Computed values

Hg2SeTe (Pmc21), (110) surface, 3.9 Å film by HSEsol -> calculated minimum direct energy gap 1.562 eV
alpha-RbC₂N₃, (010) surface, 9.8 Å slab by HSE06@PBE -> calculated minimum direct energy gap 5.571 eV
β-H₂CdO₂ by HSE06@PBE -> calculated minimum direct energy gap 3.633 eV
Mg₄S₃Te (P3m1, no. 156) by rSCAN -> calculated minimum direct energy gap 1.913 eV